{"formula": "VBeLa3S7", "sg": "P6_3, no. 173", "xc": "r2SCAN meta-GGA", "mn* parallel to the (001) plane [m0]": 10, "effective mass of electrons along the crystallographic c axis [m0]": 0.96}
{"formula": "SnPtNiSc", "sg": "F-43m, no. 216", "xc": "r2SCAN meta-GGA", "σ_abs/V for a small spherical nanoparticle in water at λ = 400–700 nm [μm²/μm³]": 17, "σ_abs/V for a small spherical nanoparticle in water at λ = 700–1350 nm [μm²/μm³]": 7.2}
{"formula": "Al4CoY2Si2", "sg": "I4/mmm, no. 139", "xc": "r2SCAN meta-GGA", "occupation n_4d per Y atom": 2.3, "mean energy of the filled yttrium 4d states measured from the Fermi level [eV]": -2.55, "occupation n_3d per Co atom": 8.1, "mean energy of the filled cobalt 3d states measured from the Fermi level [eV]": -1.94, "occupation n_3p per Al atom": 2.1, "mean energy of the filled aluminum 3p states measured from the Fermi level [eV]": -4.03}
{"formula": "ZnCdLi2P2", "sg": "R3m, no. 160", "xc": "r²SCAN + SOC", "magnitude of the valence-band spin splitting [meV]": 0.00, "CB spin splitting [meV]": 0.00}